monoclinic CaPbSr2Te4 in P2/m, ε = +1.5% along [001], all other strain components zero
functional: RS-DDH
calculated electronic band gap: 2.89 eV

cubic AgF6PdRb2 in Fm-3m
functional: PBEsol+DMFT
calculated electronic band gap: 0.00 eV